DFT results

| Crystal | Symmetry | System | Method | Remark | Result |
|---|---|---|---|---|---|
| Mg1 Ni2 P2 Y1 | P-3m1 | - | r²SCAN | - | density 5.186 g/cm³; mean distance to the nearest neighbour 2.421 Å; lattice constant a 3.820 Å; lattice constant c 7.413 Å; mean distance from the Y site to its 14 nearest neighbours 3.065 Å |
| Ga3 Pd1 Sr2 | Pmm2 | - | PET-OMAD-S (machine-learned potential) | - | shear modulus (Hill average) 22.70 GPa; Young's modulus (Hill average) 58.48 GPa; Poisson's ratio (Hill average) 0.288; longitudinal speed of sound in a polycrystal 3.706 km/s; transverse speed of sound in a polycrystal 2.022 km/s; elastic Debye temperature 231.3 K |
| Mg1 Te3 Zn2 | Imm2 | - | PET-OMAD-S+D3(BJ) (machine-learned potential) | - | volume 28.6 Å³/atom |
| Al4 As1 N2 P1 | I-42m | - | HISS | - | volume 15.0 Å³/atom |
| Li3 Se2 Te2 V1 | Cmm2 | on the lattice of Li3NbSe2Te2 | HISS | - | calculated smallest direct gap 2.695 eV |
| Al1 As2 In3 Sb2 | P3m1 | at 6 GPa | HSE06 | - | calculated smallest direct gap 0.203 eV |
| Ba2AlTaO6 | Fm-3m | - | HSE06+BSE | - | binding energy of the lowest direct exciton 0.766 eV; refractive index at 589 nm with excitons 2.205 |
| N2 Sc1 Y1 | Pmm2 | - | r²SCAN | - | lowest optical phonon at the zone centre (negative if imaginary) 72.26 cm⁻¹ |
| I4 Mg1 V1 | R-3m | +3.6% uniaxial strain along [11-20], other dimensions held | PET-OMat-S+D3(BJ) (machine-learned potential) | - | lowest optical phonon at the zone centre (negative if imaginary) 11.98 cm⁻¹ |
| ilmenite-type sodium manganese trichloride | - | +3% biaxial strain in the (11-20) plane, other dimensions held | PBEsol | without LO-TO splitting | top optical phonon 226 cm-1 |
| C1 La1 N2 O2 Y1 | P3m1 | at 5 GPa | HSE06 | - | lattice constant a 3.799 Å; lattice constant c 8.190 Å; density 4.864 g/cm³; mean distance to the nearest neighbour 1.813 Å; shortest distance from N to its first shell of neighbours 1.218 Å; longest distance from N to its first shell of neighbours 1.221 Å |
| CaCd3F8 | Pm-3m | - | r²SCAN | - | volume 13.2 Å³/atom |
| Al1 In1 O6 Sn1 Sr1 | R3 | +2% biaxial strain in the (11-20) plane | HSE06 | - | calculated band gap 4.31 eV |
| Sn2Cd2STe2Se | Pm | on the lattice of Sn2Ge2STe2Se | rVV10 | - | density of states within about 0.2 eV of the Fermi level 0.131 states/eV per atom |
| Ag2SnSe2Te | Cmc21 | - | r²SCAN | - | energy of formation -0.24 eV/atom |
| CsCuC2 | P4/mmm | on the lattice of RbCuC2 | r²SCAN | - | mean electronic relative permittivity 3.911; long-wavelength refractive index (mean over directions) 1.978 |